{"formula": "a-In–Ga–Zn–O with cation ratio In:Ga:Zn = 1:3:2", "case": "Ga atom (neighbours O at 1.82, 1.83 and 1.83 Å; H at 1.69 Å; nearest metal Zn at 2.98 Å; 1.69 Å from the defect) at an O vacancy holding two H (charge +2; as one H on metal and a hydroxyl; the missing O was bonded to 2 In, 1 Ga and 1 Zn; nearest metals Ga at 1.7 Å, In at 2.2 Å, Zn at 2.6 Å, In at 2.7 Å and Ga at 3.7 Å)", "xc": "LAK on r²SCAN geometries", "remark": "such values missed their lab check; a learned potential made the glass", "quadrupole coupling C_Q of ⁷¹Ga [MHz]": 16.2, "field-gradient asymmetry η": 0.34}
{"formula": "amorphous indium-gallium oxide (1:1 In:Ga)", "case": "Ga atom (bonded to 6 O; 2.48 Å from the defect) at interstitial H (charge -1; as a hydroxyl; nearest metals In at 2.4 Å, Ga at 2.5 Å, In at 2.5 Å, In at 2.7 Å and Ga at 3.0 Å)", "xc": "LAK on r²SCAN geometries", "remark": "such values missed their lab check; a learned potential made the glass; metals trap two of the electrons, and in HSE06 such forms are almost never as stable as charge +1; includes a lasting rearrangement of the glass", "quadrupole coupling C_Q of ⁷¹Ga [MHz]": 6.4}
{"formula": "am-InGaZnO4", "case": "Ga atom (bonded to 4 O; 3.09 Å from the defect) at interstitial H (charge -1; as H on metal; nearest metals Zn at 1.7 Å, Ga at 1.7 Å, Ga at 3.1 Å, In at 3.4 Å and In at 3.4 Å)", "xc": "LAK on r²SCAN geometries", "remark": "such values missed their lab check; a learned potential made the glass; usually not the lowest form at this charge; includes a lasting rearrangement of the glass", "quadrupole coupling C_Q of ⁷¹Ga [MHz]": -15.6}
{"formula": "am-Ga2O3", "case": "Ga atom (bonded to 5 O at 1.90 to 1.97 Å), sample 1, generated by quenching, no defect introduced", "xc": "r²SCAN with semicore states", "remark": "such values missed their lab check; a learned potential made the glass", "quadrupole coupling C_Q of ⁷¹Ga [MHz]": -13.4}
{"formula": "amorphous gallium-zinc oxide (5:1 Ga:Zn)", "case": "Ga atom (bonded to 4 O; to 5 O without the defect; 3.69 Å from the defect) at an O vacancy (charge +2; the missing O was bonded to 3 Ga and 1 Zn; nearest metals Ga at 1.9 Å, Zn at 2.4 Å, Ga at 2.4 Å, Ga at 2.5 Å and Ga at 3.2 Å)", "xc": "r2SCAN", "remark": "such values missed their lab check; a learned potential made the glass", "quadrupole coupling C_Q of ⁷¹Ga [MHz]": -15.8, "field-gradient asymmetry η": 0.81}
{"formula": "a-In–Ga–Zn–O with cation ratio In:Ga:Zn = 2:2:1", "case": "Ga atom (bonded to 4 O; 3.22 Å from the defect) at interstitial H (charge +1; as a hydroxyl; nearest metals In at 2.6 Å, In at 2.8 Å, In at 2.9 Å, In at 3.0 Å and Ga at 3.1 Å)", "xc": "HSE06 on r²SCAN geometries", "remark": "such values missed their lab check; a learned potential made the glass", "quadrupole coupling C_Q of ⁷¹Ga [MHz]": -15.9}
{"formula": "amorphous indium-gallium oxide (3:1 In:Ga)", "case": "Ga atom (bonded to 4 O; 2.49 Å from the defect) at interstitial H (charge +1; as a hydroxyl; nearest metals Ga at 2.4 Å, In at 2.5 Å, Ga at 2.5 Å, In at 2.5 Å and In at 2.6 Å)", "xc": "LAK on r²SCAN geometries", "remark": "such values missed their lab check; a learned potential made the glass; the structure isn't a minimum in HSE06; the sign means little, as η is near 1", "quadrupole coupling C_Q of ⁷¹Ga [MHz]": 7.9}
{"formula": "amorphous gallium-zinc oxide (2:1 Ga:Zn)", "case": "Ga atom (bonded to 4 O; 3.14 Å from the defect) at an O vacancy holding one H (charge -1; as H on metal; the missing O was bonded to 2 Ga and 1 Zn; nearest metals Ga at 1.3 Å, Ga at 2.0 Å, Zn at 2.1 Å, Ga at 3.1 Å and Ga at 3.3 Å)", "xc": "LAK on r²SCAN geometries", "remark": "such values missed their lab check; a learned potential made the glass; metals trap two of the electrons, and in HSE06 such forms are almost never as stable as charge +1", "quadrupole coupling C_Q of ⁷¹Ga [MHz]": -8.3}
{"formula": "amorphous In-Ga oxide (In:Ga = 1:2)", "case": "Ga atom (bonded to 4 O at 1.85 to 1.88 Å), defect-free, quenched sample 2", "xc": "HSE06 on r²SCAN geometries", "remark": "such values missed their lab check; a learned potential made the glass", "quadrupole coupling C_Q of ⁷¹Ga [MHz]": 9.9}
{"formula": "amorphous In-Ga-Zn oxide (In:Ga:Zn = 3:2:1)", "case": "Ga atom (bonded to 4 O; 2.44 Å from the defect) at an O vacancy holding one H (charge -1; as H on metal; the missing O was bonded to 3 In and 1 Ga; nearest metals Ga at 1.6 Å, In at 1.7 Å, In at 2.3 Å, In at 2.5 Å and Ga at 3.7 Å)", "xc": "HSE06 on r²SCAN geometries", "remark": "such values missed their lab check; a learned potential made the glass; it may ionize in a larger cell; metals trap two of the electrons, and in HSE06 such forms are almost never as stable as charge +1", "quadrupole coupling C_Q of ⁷¹Ga [MHz]": -19.7}
{"formula": "a-In–Ga–Zn–O with cation ratio In:Ga:Zn = 1:1:4", "case": "Ga atom (with a share of the trapped electrons; neighbours O at 1.88, 1.96 and 2.00 Å; nearest metal In at 2.77 Å; 4.32 Å from the defect) at an O vacancy holding one H (charge -1; as H on metal; the missing O was bonded to 1 In and 2 Zn; nearest metals Zn at 1.9 Å, Zn at 1.9 Å, In at 2.5 Å, Zn at 3.0 Å and Ga at 3.1 Å)", "xc": "r2SCAN", "remark": "such values missed their lab check; a learned potential made the glass; metals trap two of the electrons, and in HSE06 such forms are almost never as stable as charge +1; includes a lasting rearrangement of the glass", "quadrupole coupling C_Q of ⁷¹Ga [MHz]": -18.3, "field-gradient asymmetry η": 0.65}
{"formula": "a-In–Ga–Zn–O with cation ratio In:Ga:Zn = 1:2:1", "case": "Ga atom (bonded to 4 O; 2.78 Å from the defect) at interstitial H (charge +1; as a hydroxyl; nearest metals Ga at 2.4 Å, Zn at 2.7 Å, In at 2.7 Å, Ga at 2.8 Å and In at 3.0 Å)", "xc": "r2SCAN", "remark": "such values missed their lab check; a learned potential made the glass", "quadrupole coupling C_Q of ⁷¹Ga [MHz]": 14.3, "field-gradient asymmetry η": 0.76}
{"formula": "a-In–Ga–Zn–O with cation ratio In:Ga:Zn = 4:2:3", "case": "Ga atom (with a share of the trapped electrons; neighbours O at 1.84, 1.90 and 2.01 Å; nearest metal Zn at 2.54 Å; 1.53 Å from the defect) at an O vacancy (charge 0; the missing O was bonded to 1 In, 1 Ga and 1 Zn; nearest metals Ga at 1.5 Å, Zn at 1.6 Å, In at 2.1 Å, In at 3.2 Å and In at 3.4 Å)", "xc": "r2SCAN", "remark": "such values missed their lab check; a learned potential made the glass", "quadrupole coupling C_Q of ⁷¹Ga [MHz]": -25.4, "field-gradient asymmetry η": 0.77}
{"formula": "a-In–Ga–Zn–O with cation ratio In:Ga:Zn = 2:1:1", "case": "Ga atom (bonded to 4 O at 1.84 to 1.87 Å), sample 7, generated by quenching, no defect introduced", "xc": "HSE06 on r²SCAN geometries", "remark": "such values missed their lab check; a learned potential made the glass", "quadrupole coupling C_Q of ⁷¹Ga [MHz]": 6.2}
{"formula": "a-In–Ga–Zn–O with cation ratio In:Ga:Zn = 1:1:2", "case": "Ga atom (bonded to 4 O; 3.05 Å from the defect) at interstitial H (charge -1; as H on metal; nearest metals Zn at 1.7 Å, In at 2.0 Å, Zn at 2.5 Å, Ga at 3.1 Å and Zn at 3.1 Å)", "xc": "LAK on r²SCAN geometries", "remark": "such values missed their lab check; a learned potential made the glass; usually not the lowest form at this charge; the sign means little, as η is near 1", "quadrupole coupling C_Q of ⁷¹Ga [MHz]": 16.1}
{"formula": "amorphous In-Ga-Zn oxide (In:Ga:Zn = 1:3:6)", "case": "Ga atom (bonded to 4 O at 1.80 to 1.87 Å) (the 2nd highest in coupling of 4 such), defect-free, quenched sample 3", "xc": "r2SCAN", "remark": "such values missed their lab check; a learned potential made the glass", "quadrupole coupling C_Q of ⁷¹Ga [MHz]": 18.5, "field-gradient asymmetry η": 0.48}